Computed values

the gas-phase ion-pair formation e⁻ + Ta(NtBu)(NEt2)2 → Ta(NtBu)(NEt2)⁻ + NEt2⁺ (rearranged) + e⁻ was studied in r²SCAN-D4//ωB97X-D3(BJ) (remark: not checked against measurements), where its thermochemical onset at 0 K equals 8.54 eV.
the gas-phase ion-pair formation e⁻ + InMe2(NMe3) → InMe2⁻ + NMe3⁺ + e⁻ was studied in B2GP-PLYP-D3(BJ)//ωB97X-D3(BJ) (remark: not checked against measurements), where its thermochemical onset at 0 K equals 7.18 eV.
dissociative ionization of gaseous GaFBr₂ into GaBr₂ + F⁺ + 2 e⁻ by electron impact was studied in PBE0-D3(BJ)//ωB97X-D3(BJ) (remark: not checked against measurements), where its thermochemical onset at 0 K equals 22.36 eV.
the reaction SiHF₂(g) + e⁻ → SiF₂(g) + H⁻(g) was studied in PBE0-D3(BJ)//ωB97X-D3(BJ) (remark: not checked against measurements), where its thermochemical onset at 0 K equals 1.24 eV.
the gas-phase ion-pair formation e⁻ + CF3CH=CF2 → CF3CHCF⁺ (rearranged) + F⁻ + e⁻ (parent molecule: 1,1,3,3,3-pentafluoropropene) was studied in PBE0-D3(BJ)//ωB97X-D3(BJ) (remark: not checked against measurements), where its thermochemical onset at 0 K equals 9.04 eV.
the gas-phase ion-pair formation e⁻ + BMe2(NMe2) → BMe(NMe2)⁺ + CH3⁻ + e⁻ was studied in B2GP-PLYP-D3(BJ)//ωB97X-D3(BJ) (remark: not checked against measurements), where its thermochemical onset at 0 K equals 9.89 eV.
dissociative ionization of gaseous ZrHF into ZrH + F⁺ + 2 e⁻ by electron impact was studied in CCSD(T)//ωB97X-D3(BJ) (remark: not checked against measurements; a ground state's spin is unsure), where its thermochemical onset at 0 K equals 24.20 eV.
Within r²SCAN-D4//ωB97X-D3(BJ), the gas-phase dissociative electron attachment e⁻ + AsCl2(OtBu) → AsCl(OtBu)⁻ + Cl (remark: not checked against measurements) is found to have a thermochemical onset at 0 K of 2.06 eV.